wurtz-stannite copper zinc silicon sulfide by PBEsol => calculated Eg (direct) 1.381 eV; vs expt.: smallest direct gap = 3.32 eV (wurtz-stannite, 300 K)